First-principles data

Q: What does LDA on r2SCAN+rVV10 geometries give for a free-standing (100) slab of antipolar orthorhombic (Pbca) Hf0.5Zr0.5O2 with 6 cation layers (Miller indices referred to a 10.0 × 5.2 × 5.1 Å cell, alternating Hf and Zr planes, 2 HF adsorbed per 27 Å² cell on each surface) (remark: not checked against measurements; the bare film is only metastable)?
A: The mean HF uptake energy per molecule, relative to the adsorbate-free film (negative if downhill) is -2.550 eV.